Calculated properties

According to MACE-MPA-0 (machine-learned potential), Sr3Ca2Bi2O2 (space group P-4m2) (remark: doubtful: the cell and its end members may not have kept one structure) has a ΔE_mix vs. P4/mmm Sr5Bi2O2 and P4/mmm Ca5Bi2O2 of 26.31 meV per atom.